{"compound": "ZnLa3N", "space_group": "Pnma", "method": "DFT-r2SCAN", "phonon-limited resistivity at 300 K along the best direction in r2SCAN, with any correction for spin-orbit coupling [μΩ cm]": 121.23}
{"compound": "Al2MoO6", "space_group": "P42/mnm", "method": "r²SCAN+U", "share of the heat-carrying phonons' scattering that is by four-phonon collisions at 300 K by the Boltzmann equation in r2SCAN+U [%]": 4.0}